PtCuZn3 (C2/c), (001) surface, 8.7 Å film | optPBE-vdW | work function 4.84 eV